Relaxed structures from a DFT study of Zn on Si's site at the 30° Shockley partial in Si (Fd-3m)

They can include metastable forms and reference structures, such as a clean host or a free molecule. Learned potentials proposed many of the starting structures, and made any amorphous part.

The defect in the dipole's cell (Si575Zn), relaxed in r2SCAN:
576
Lattice="20.5541 -18.8822 0.9265 19.5229 18.8822 -0.7957 0 0 15.3992" pbc="T T T"
Si 11.986 9.03 -0.311
Si 27.567 9.823 -0.265
Si 25.384 6.667 -0.179
Si 25.362 9.017 -0.185
Si 14.226 9.812 -0.194
Si 14.248 12.18 -0.165
Si 21.022 2.738 -0.051
Si 16.551 3.531 -0.086
Si 23.231 3.527 -0.079
Si 16.498 5.888 -0.149
Si 23.174 5.879 -0.128
Si 18.725 6.666 -0.122
Si 18.704 9.023 -0.133
Si 20.928 9.803 -0.132
Si 20.935 12.161 -0.1
Si 23.155 12.946 -0.129
Si 16.491 12.954 -0.104
Si 23.189 15.302 -0.062
Si 16.546 15.314 -0.028
Si 18.793 16.106 -0.01
Si 12.38 -0.412 0.139
Si 14.552 0.388 0.066
Si 21.124 0.384 0.053
Si 25.774 -2.753 0.225
Zn 30.381 -3.437 0.306
Si 12.422 -2.779 0.265
Si 10.287 -6.035 0.435
Si 10.283 -3.727 0.435
Si 8.047 -6.728 0.555
Si 30.284 -5.823 0.56
Si 5.874 -2.776 0.672
Si 5.95 -0.395 0.85
Si 32.587 -2.662 0.938
Si 3.786 0.406 0.944
Si 39.55 -0.409 1.074
Si 37.359 0.4 1.131
Si 4.062 2.761 1.165
Si 6.331 3.526 1.245
Si 32.885 -0.352 1.313
Si 6.375 5.89 1.32
Si 33.126 3.615 1.438
Si 33.138 5.952 1.481
Si 8.624 6.642 1.521
Si 30.918 2.881 1.649
Si 28.703 6.716 1.607
Si 28.688 9.055 1.631
Si 10.878 9.825 1.599
Si 9.184 -0.626 1.716
Si 10.949 2.692 1.681
Si 13.134 5.879 1.684
Si 26.509 5.893 1.733
Si 15.352 9.031 1.743
Si 24.356 2.74 1.843
Si 13.173 3.515 1.762
Si 26.555 3.537 1.777
Si 19.842 5.88 1.811
Si 15.365 6.668 1.762
Si 22.06 6.661 1.798
Si 22.036 9.014 1.789
Si 17.585 9.809 1.789
Si 24.252 9.796 1.75
Si 24.251 12.146 1.777
Si 17.601 12.169 1.821
Si 19.831 12.951 1.835
Si 28.888 -0.396 1.895
Si 24.486 0.386 1.922
Si 17.681 2.744 1.861
Si 19.899 3.525 1.864
Si 19.881 15.309 1.908
Si 22.107 16.105 1.886
Si 15.598 -0.4 2.039
Si 22.28 -0.402 1.968
Si 11.245 0.366 2.036
Si 17.804 0.391 1.999
Si 17.963 -16.113 2.101
Si 20.189 -15.319 2.082
Si 20.184 -3.535 2.106
Si 15.726 -2.753 2.125
Si 22.403 -2.755 2.106
Si 20.24 -12.961 2.153
Si 15.826 -12.153 2.206
Si 22.469 -12.18 2.168
Si 15.824 -9.804 2.23
Si 22.487 -9.82 2.197
Si 18.04 -9.023 2.192
Si 24.72 -9.044 2.242
Si 18.018 -6.671 2.178
Si 24.714 -6.681 2.217
Si 13.57 -5.905 2.242
Si 20.236 -5.889 2.166
Si 13.527 -3.552 2.191
Si 26.953 -3.542 2.174
Si 11.388 -9.064 2.349
Si 26.95 -5.906 2.29
Si 9.167 -2.885 2.327
Si 29.17 -2.705 2.331
Si 30.924 0.623 2.265
Si 29.199 -9.859 2.403
Si 11.374 -6.726 2.371
Si 31.442 -6.683 2.458
Si 6.939 -5.958 2.5
Si 6.958 -3.62 2.546
Si 33.686 -5.902 2.676
Si 7.255 0.362 2.699
Si 33.774 -3.533 2.755
Si 36.033 -2.773 2.852
Si 2.716 -0.409 2.862
Si 0.525 0.398 2.918
Si 36.303 -0.417 3.056
Si 34.148 0.416 3.16
Si 7.476 2.703 3.153
Si 34.211 2.787 3.323
Si 32.031 6.719 3.425
Si 9.746 3.429 3.538
Si 29.801 3.717 3.54
Si 9.752 5.82 3.48
Si 29.791 6.027 3.543
Si 11.994 9.016 3.545
Si 11.989 6.639 3.588
Si 27.581 9.809 3.584
Si 14.317 2.736 3.729
Si 27.668 2.758 3.695
Si 16.492 5.884 3.702
Si 23.184 5.879 3.719
Si 18.719 6.665 3.728
Si 25.395 6.67 3.666
Si 18.703 9.023 3.715
Si 25.368 9.021 3.663
Si 14.228 9.813 3.66
Si 20.927 9.805 3.717
Si 14.247 12.183 3.683
Si 20.94 12.163 3.748
Si 23.163 12.949 3.718
Si 27.73 0.379 3.815
Si 21.03 2.741 3.796
Si 16.543 3.526 3.766
Si 23.239 3.525 3.767
Si 16.491 12.952 3.753
Si 16.563 15.311 3.843
Si 23.211 15.307 3.782
Si 18.96 -0.395 3.914
Si 25.551 -0.41 3.882
Si 14.438 0.386 3.947
Si 21.165 0.387 3.889
Si 18.797 16.105 3.855
Si 21.274 -16.116 4
Si 23.517 -15.323 4.023
Si 16.851 -3.538 4.049
Si 23.542 -3.547 4.046
Si 19.06 -2.749 4.02
Si 12.225 -0.429 4.046
Si 16.893 -15.302 4.052
Si 23.575 -12.964 4.096
Si 16.923 -12.948 4.115
Si 19.141 -12.167 4.087
Si 19.148 -9.811 4.114
Si 21.371 -9.032 4.118
Si 21.353 -6.676 4.1
Si 16.904 -5.89 4.103
Si 23.58 -5.902 4.126
Si 12.413 -2.775 4.121
Si 25.773 -2.756 4.08
Si 25.817 -12.19 4.162
Si 12.509 -9.832 4.245
Si 25.844 -9.822 4.182
Si 14.714 -9.027 4.165
Si 14.694 -6.678 4.155
Si 28.098 -6.663 4.248
Si 28.085 -9.045 4.3
Si 10.243 -5.915 4.292
Si 10.222 -3.554 4.299
Si 30.378 -3.465 4.281
Si 8.043 -6.726 4.407
Si 30.341 -5.855 4.356
Si 5.914 -2.794 4.514
Si 6.13 -0.432 4.638
Si 32.654 -2.73 4.679
Si 3.922 0.39 4.748
Si 30.947 0.616 4.718
Si 32.998 -0.397 5.04
Si 39.499 -0.408 4.966
Si 37.308 0.4 5.036
Si 4.082 2.754 5.004
Si 6.345 3.518 5.078
Si 6.385 5.886 5.161
Si 33.137 3.624 5.263
Si 33.141 5.959 5.33
Si 30.939 2.868 5.374
Si 8.63 6.644 5.365
Si 10.875 9.838 5.439
Si 10.921 2.678 5.546
Si 13.127 5.864 5.542
Si 28.7 6.721 5.505
Si 28.688 9.058 5.504
Si 13.159 3.497 5.62
Si 26.551 3.535 5.624
Si 26.505 5.892 5.585
Si 15.359 6.66 5.614
Si 22.061 6.662 5.643
Si 15.352 9.024 5.594
Si 22.034 9.015 5.637
Si 17.586 9.803 5.641
Si 24.25 9.796 5.598
Si 24.246 12.145 5.631
Si 29.001 -0.362 5.682
Si 17.684 2.746 5.707
Si 24.353 2.738 5.696
Si 19.901 3.527 5.71
Si 19.844 5.882 5.658
Si 17.606 12.162 5.671
Si 19.837 12.949 5.683
Si 22.124 16.105 5.731
Si 15.632 -0.4 5.843
Si 22.261 -0.405 5.84
Si 17.828 0.393 5.818
Si 24.462 0.382 5.812
Si 19.898 15.306 5.757
Si 20.185 -15.317 5.94
Si 17.958 -16.113 5.963
Si 20.238 -12.959 6.006
Si 22.467 -12.173 6.022
Si 22.488 -9.814 6.047
Si 18.04 -9.022 6.044
Si 18.015 -6.67 6.032
Si 20.233 -5.89 6.019
Si 13.533 -3.555 6.038
Si 20.183 -3.537 5.955
Si 26.933 -3.516 6.044
Si 15.73 -2.754 5.965
Si 22.403 -2.757 5.956
Si 11.089 0.347 5.987
Si 15.829 -12.15 6.053
Si 15.824 -9.802 6.081
Si 24.722 -9.035 6.095
Si 24.719 -6.672 6.068
Si 13.575 -5.908 6.084
Si 26.955 -5.885 6.144
Si 29.167 -2.692 6.126
Si 11.388 -9.067 6.174
Si 11.378 -6.73 6.172
Si 29.202 -9.855 6.253
Si 31.447 -6.66 6.33
Si 9.14 -2.875 6.305
Si 6.933 -5.961 6.355
Si 6.939 -3.623 6.426
Si 33.691 -5.9 6.534
Si 33.737 -3.531 6.626
Si 35.998 -2.765 6.695
Si 2.779 -0.407 6.662
Si 0.587 0.398 6.731
Si 7.089 0.392 6.652
Si 36.157 -0.399 6.944
Si 9.14 -0.623 6.961
Si 7.447 2.722 7.023
Si 33.949 0.424 7.056
Si 34.161 2.786 7.173
Si 9.744 5.829 7.334
Si 32.031 6.721 7.276
Si 9.731 3.44 7.394
Si 29.855 3.548 7.377
Si 29.833 5.908 7.386
Si 11.982 6.649 7.435
Si 11.989 9.03 7.392
Si 27.566 9.824 7.434
Si 27.666 2.764 7.546
Si 25.383 6.668 7.513
Si 25.362 9.018 7.51
Si 14.229 9.81 7.508
Si 14.252 12.178 7.536
Si 27.856 0.417 7.619
Si 14.332 2.734 7.576
Si 21.021 2.738 7.644
Si 16.551 3.532 7.615
Si 23.23 3.525 7.615
Si 16.498 5.889 7.553
Si 23.174 5.879 7.568
Si 18.724 6.666 7.579
Si 18.703 9.023 7.569
Si 20.928 9.804 7.57
Si 20.934 12.161 7.602
Si 23.154 12.946 7.572
Si 16.495 12.952 7.598
Si 23.191 15.302 7.642
Si 25.644 -0.399 7.716
Si 21.124 0.384 7.746
Si 16.556 15.311 7.676
Si 18.799 16.105 7.694
Si 21.291 -16.115 7.844
Si 12.38 -0.412 7.839
Si 18.918 -0.398 7.771
Si 14.552 0.387 7.766
Si 16.864 -15.315 7.905
Si 23.53 -15.324 7.864
Si 23.582 -12.964 7.941
Si 19.132 -12.172 7.939
Si 21.357 -6.675 7.949
Si 16.841 -3.536 7.898
Si 23.537 -3.537 7.899
Si 19.049 -2.751 7.868
Si 25.764 -2.749 7.933
Si 16.91 -12.957 7.966
Si 25.824 -12.195 8.006
Si 19.146 -9.815 7.964
Si 25.846 -9.825 8.03
Si 14.707 -9.03 8.016
Si 21.371 -9.032 7.968
Si 14.682 -6.681 8.008
Si 16.894 -5.89 7.955
Si 23.584 -5.895 7.976
Si 12.422 -2.779 7.964
Si 12.493 -9.815 8.096
Si 28.089 -6.661 8.103
Si 10.286 -6.035 8.134
Si 10.283 -3.727 8.135
Si 30.335 -3.446 8.137
Si 28.084 -9.043 8.15
Si 30.324 -5.837 8.216
Si 8.046 -6.727 8.255
Si 5.875 -2.775 8.374
Si 32.599 -2.716 8.548
Si 5.952 -0.395 8.55
Si 3.788 0.408 8.645
Si 39.55 -0.409 8.775
Si 37.359 0.397 8.831
Si 4.064 2.763 8.865
Si 6.332 3.528 8.944
Si 32.824 -0.374 8.992
Si 6.376 5.893 9.02
Si 33.117 3.61 9.138
Si 33.135 5.95 9.182
Si 8.625 6.647 9.22
Si 30.909 2.876 9.349
Si 28.701 6.719 9.306
Si 28.688 9.057 9.33
Si 10.871 9.844 9.291
Si 9.185 -0.626 9.417
Si 10.949 2.692 9.38
Si 13.134 5.879 9.385
Si 26.504 5.902 9.427
Si 15.35 9.033 9.449
Si 24.253 9.794 9.449
Si 24.352 2.743 9.54
Si 13.173 3.515 9.463
Si 26.546 3.553 9.47
Si 19.844 5.878 9.51
Si 15.364 6.67 9.464
Si 22.062 6.659 9.497
Si 22.037 9.013 9.488
Si 17.584 9.81 9.492
Si 24.252 12.144 9.476
Si 17.596 12.17 9.528
Si 19.828 12.951 9.538
Si 28.833 -0.374 9.628
Si 24.475 0.389 9.62
Si 17.682 2.743 9.56
Si 19.9 3.523 9.563
Si 19.878 15.308 9.613
Si 22.106 16.104 9.59
Si 15.6 -0.401 9.738
Si 22.271 -0.402 9.663
Si 11.246 0.366 9.736
Si 17.806 0.39 9.698
Si 17.964 -16.115 9.802
Si 20.19 -15.319 9.782
Si 20.174 -3.536 9.8
Si 15.728 -2.754 9.825
Si 22.388 -2.755 9.8
Si 20.24 -12.962 9.852
Si 15.822 -12.155 9.906
Si 22.469 -12.179 9.868
Si 15.822 -9.806 9.93
Si 22.487 -9.819 9.896
Si 18.038 -9.025 9.892
Si 24.719 -9.041 9.943
Si 18.016 -6.672 9.877
Si 24.709 -6.679 9.919
Si 13.57 -5.904 9.942
Si 20.234 -5.891 9.866
Si 13.528 -3.551 9.89
Si 26.901 -3.527 9.901
Si 11.387 -9.061 10.049
Si 26.94 -5.891 9.999
Si 9.169 -2.886 10.027
Si 29.123 -2.702 9.985
Si 30.892 0.618 9.963
Si 29.198 -9.852 10.106
Si 11.374 -6.724 10.07
Si 31.44 -6.652 10.185
Si 6.94 -5.959 10.2
Si 6.96 -3.62 10.247
Si 33.69 -5.902 10.381
Si 7.256 0.363 10.399
Si 33.732 -3.538 10.466
Si 36.004 -2.774 10.534
Si 2.716 -0.409 10.562
Si 0.526 0.397 10.618
Si 36.287 -0.419 10.75
Si 34.12 0.381 10.849
Si 7.476 2.703 10.852
Si 34.199 2.763 11.014
Si 32.028 6.721 11.124
Si 9.747 3.43 11.237
Si 29.793 3.719 11.239
Si 9.751 5.822 11.178
Si 29.789 6.027 11.242
Si 11.985 9.03 11.243
Si 11.984 6.648 11.283
Si 27.581 9.809 11.284
Si 14.319 2.735 11.428
Si 27.647 2.785 11.392
Si 16.494 5.883 11.402
Si 23.184 5.879 11.419
Si 18.721 6.663 11.428
Si 25.395 6.671 11.367
Si 18.703 9.021 11.416
Si 25.368 9.021 11.363
Si 14.221 9.819 11.364
Si 20.928 9.804 11.417
Si 14.231 12.192 11.402
Si 20.941 12.162 11.448
Si 23.164 12.946 11.418
Si 27.68 0.428 11.505
Si 21.03 2.739 11.496
Si 16.545 3.525 11.465
Si 23.239 3.524 11.468
Si 16.478 12.956 11.458
Si 16.527 15.315 11.539
Si 23.212 15.305 11.483
Si 18.96 -0.396 11.614
Si 25.519 -0.4 11.589
Si 14.441 0.385 11.647
Si 21.165 0.386 11.591
Si 18.775 16.106 11.553
Si 21.275 -16.116 11.7
Si 16.882 -15.314 11.749
Si 23.517 -15.323 11.723
Si 16.851 -3.538 11.749
Si 23.51 -3.544 11.743
Si 19.06 -2.75 11.721
Si 12.227 -0.429 11.746
Si 16.917 -12.957 11.813
Si 23.575 -12.964 11.796
Si 19.136 -12.172 11.786
Si 19.144 -9.815 11.813
Si 21.368 -9.035 11.817
Si 21.351 -6.678 11.8
Si 16.904 -5.891 11.803
Si 23.576 -5.9 11.828
Si 12.415 -2.775 11.822
Si 25.721 -2.751 11.779
Si 25.817 -12.189 11.862
Si 12.508 -9.83 11.944
Si 25.842 -9.822 11.883
Si 14.714 -9.026 11.864
Si 14.694 -6.678 11.854
Si 28.082 -9.04 12.002
Si 28.089 -6.66 11.953
Si 10.243 -5.915 11.992
Si 10.225 -3.554 11.999
Si 30.311 -3.431 11.987
Si 8.044 -6.727 12.107
Si 30.319 -5.823 12.076
Si 5.915 -2.795 12.214
Si 6.13 -0.433 12.337
Si 32.6 -2.734 12.387
Si 3.922 0.389 12.448
Si 30.925 0.61 12.416
Si 32.975 -0.404 12.745
Si 39.493 -0.409 12.662
Si 37.3 0.396 12.731
Si 4.081 2.752 12.704
Si 6.344 3.516 12.777
Si 6.382 5.883 12.86
Si 33.132 3.618 12.955
Si 33.14 5.955 13.024
Si 30.933 2.863 13.069
Si 8.628 6.641 13.064
Si 10.865 9.848 13.139
Si 10.921 2.679 13.245
Si 13.125 5.868 13.237
Si 28.699 6.721 13.206
Si 28.688 9.058 13.204
Si 28.953 -0.358 13.33
Si 13.158 3.499 13.317
Si 26.546 3.545 13.33
Si 26.502 5.897 13.291
Si 15.359 6.661 13.312
Si 22.063 6.66 13.344
Si 15.35 9.025 13.293
Si 22.036 9.013 13.337
Si 17.584 9.804 13.338
Si 24.252 9.794 13.299
Si 24.247 12.143 13.331
Si 17.686 2.744 13.407
Si 24.349 2.742 13.402
Si 19.903 3.525 13.411
Si 19.845 5.88 13.357
Si 17.603 12.164 13.37
Si 19.834 12.949 13.381
Si 22.118 16.105 13.427
Si 15.634 -0.401 13.544
Si 22.254 -0.404 13.547
Si 17.83 0.392 13.52
Si 24.451 0.388 13.52
Si 19.888 15.307 13.451
Si 20.181 -15.319 13.638
Si 17.954 -16.116 13.659
Si 20.235 -12.961 13.704
Si 22.464 -12.175 13.721
Si 22.486 -9.815 13.745
Si 18.039 -9.024 13.743
Si 18.016 -6.671 13.731
Si 20.233 -5.891 13.719
Si 13.535 -3.555 13.739
Si 20.179 -3.536 13.66
Si 26.912 -3.503 13.711
Si 15.732 -2.754 13.667
Si 22.396 -2.756 13.662
Si 11.089 0.347 13.686
Si 15.827 -12.152 13.751
Si 15.824 -9.804 13.78
Si 24.719 -9.036 13.795
Si 24.721 -6.672 13.767
Si 13.576 -5.908 13.784
Si 26.953 -5.874 13.85
Si 29.108 -2.649 13.832
Si 11.388 -9.067 13.874
Si 11.378 -6.73 13.872
Si 29.197 -9.859 13.953
Si 9.141 -2.875 14.005
Si 31.412 -6.647 14.056
Si 6.933 -5.962 14.055
Si 6.94 -3.624 14.125
Si 33.658 -5.886 14.253
Si 33.674 -3.516 14.359
Si 35.962 -2.761 14.401
Si 2.776 -0.408 14.36
Si 0.582 0.396 14.428
Si 7.089 0.392 14.351
Si 36.155 -0.399 14.642
Si 9.14 -0.623 14.66
Si 33.951 0.433 14.749
Si 7.446 2.722 14.722
Si 34.162 2.792 14.865
Si 9.744 5.828 15.032
Si 32.032 6.718 14.973
Si 9.731 3.439 15.093
Si 29.856 3.543 15.076
Si 29.834 5.905 15.085
Si 11.982 6.649 15.132
Si 27.667 2.758 15.246
Si 27.861 0.41 15.305
Si 14.331 2.735 15.274
Si 25.648 -0.402 15.416
Si 21.286 -16.119 15.542
Si 18.918 -0.398 15.476
Si 16.864 -15.312 15.602
Si 23.525 -15.33 15.563
Si 23.575 -12.973 15.639
Si 19.133 -12.171 15.638
Si 21.359 -6.674 15.649
Si 16.843 -3.536 15.601
Si 23.544 -3.537 15.603
Si 19.052 -2.751 15.573
Si 16.911 -12.955 15.664
Si 25.815 -12.208 15.705
Si 19.147 -9.814 15.664
Si 25.834 -9.844 15.728
Si 14.708 -9.031 15.715
Si 21.372 -9.032 15.668
Si 14.683 -6.681 15.707
Si 16.894 -5.89 15.655
Si 23.586 -5.895 15.675
Si 12.494 -9.818 15.795
Si 28.064 -9.065 15.849
Si 28.096 -6.697 15.794
